Calculated properties

Formula  Symmetry  Case  Method  Remark  Result
neodymium copper oxide (Nd$_{3}$CuO)  Cmcm  (130) face  RPBE  -  ΔE_H (RPBE) -0.87 eV; CO adsorption energy (RPBE) -1.65 eV; energy of adsorption of H minus that of CO using the Hammer–Hansen–Nørskov revised PBE (RPBE) functional 0.78 eV
cesium silver bismuth selenide (Cs$_{2}$AgBiSe$_{3}$)  P2$_{1}$3  -  r2SCAN+rVV10  -  magnetic moment per atom 0.00 Bohr magnetons per atom
ThPtIn intermetallic  P$\bar{6}$2m  (11$\bar{2}$1) face  DFT-r2SCAN  on the ThPt side of (11−21), nearest to Pt and Th  DFT-r2SCAN energy of side-by-side CH$_{4}$ dissociation products -0.05 eV
CsMgBi intermetallic  P6$_{3}$/mmc  -  G0W0 with spin-orbit coupling  -  calculated energy gap 0.48 eV